DFT results

Q: What does r2SCAN give for a Si dangling bond (backed by two Ge and one O) with added CH3 near the interface of HfO2/SiO2 on Si0.75Ge0.25(001) strained to Si (interface 4: lower (001) face of Si0.75Ge0.25 abutting SiO2, 0.4 Å into Si0.75Ge0.25) (remark: one site in one model; the site was built around H, so may be tight; a lower structure may be missing; not checked against measurements)?
A: The E_b (positive if bound) relative to an isolated CH3 radical at fixed charge 0 is 3.44 eV, the binding energy (positive if bound) relative to a free CH3 radical (Fermi level at the VBM of Si0.75Ge0.25) is 3.44 eV, the binding energy (positive if bound) relative to a free CH3 radical (Fermi level at mid-gap of Si0.75Ge0.25) is 3.44 eV and the binding energy (positive if bound) relative to a free CH3 radical (Fermi level at the CBM of Si0.75Ge0.25) is 3.35 eV.